When (111) cleavage through a layer of interstitial H in Al (space group #225) (1.61 H per nm² or 1 per 9 primitive cells of the plane, neutral cell, cut between atomic planes 2.30 Å apart) is calculated with r²SCAN, the segregation energy per H atom from the bulk to the relaxed fracture surface (negative for an embrittler) is -0.60 eV and the relative change in relaxed W_sep vs. the pure crystal is -8.2 %.